At the r2SCAN level, an In atom (bonded to 5 O; 3.78 Å from the defect) at interstitial H (charge +1; as a hydroxyl; nearest metals Zn at 2.5 Å, Zn at 2.6 Å, Zn at 2.6 Å, Zn at 2.7 Å and Zn at 2.7 Å) in amorphous In-Zn oxide (In:Zn = 1:1) (remark: such values missed their lab check, which had only other elements; a learned potential made the glass; the structure isn't a minimum in HSE06; includes a lasting rearrangement of the glass) shows a quadrupole coupling C_Q of ¹¹⁵In of -251 MHz and a field-gradient asymmetry η of 0.19. At the r2SCAN with semicore states level, an In atom (bonded to 6 O at 2.04 to 2.29 Å) in amorphous oxide with a metal composition of In:Ga:Zn = 3:1:2 (melt-quench model no. 7, without defects) (remark: such values missed their lab check, which had only other elements; a learned potential made the glass) shows a quadrupole coupling C_Q of ¹¹⁵In of -278 MHz.